| formula | system | theory | shortest nonbonded distance from adsorbate F to surface Ge [Å] | largest change in C-F bond length on adsorption [Å] | largest change in C-H bond length on adsorption [Å] |
|---|---|---|---|---|---|
| CHF3 adsorbed on clean Ge(100)-(2×2), primitive cell, buckled dimers | molecular adsorption, coverage 0.78 nm⁻² | r²SCAN+rVV10 | 3.07 | 0.009 | -0.001 |